Computed values

Q: What does HSE06 give for a Ni-on-Al substitution in ordered Ga₀.₅Al₀.₅Sb [No. 115] (atomically ordered alloy)?
A: The distance from the Ni atom to its nearest neighbour, Sb (charge 0) is 2.56 Å, the displacement of the Ni atom from the lattice site (charge 0) is 0.12 Å, the distance from the Ni atom to its nearest neighbour, Sb (charge -1) is 2.56 Å, the displacement of the Ni atom from the lattice site (charge -1) is 0.12 Å, the distance from the Ni atom to its nearest neighbour, Sb (charge -2) is 2.52 Å and the displacement of the Ni atom from the lattice site (charge -2) is 0.08 Å.